Simulation summary

Crystal  Symmetry  Case  Theory  Remark  Most positive stable charge [e]  Minimum stable charge state [e]
monoclinic As2Se3  P21/c  interstitial Ag  HSE06 hybrid DFT  a lower state may be missing; this method missed its lab check  1  -1